First-principles data

r²SCAN predicts that the (20-21) surface of TaMoN2 (P3m1) has a surface energy γ of 2.63 J/m².
r2SCAN+rVV10 gives the (010) surface of InGa2S4 (Imm2) a surface energy γ of 0.54 J/m².
r²SCAN predicts that a (10-11)-oriented LaNi2Rh3 surface (P6/mmm) (non-spin-polarized) has a surface energy γ of 2.04 J/m².
r2SCAN+rVV10 predicts that a (103)-oriented HgZnSe2 surface (I-42d) has a surface energy γ of 0.52 J/m².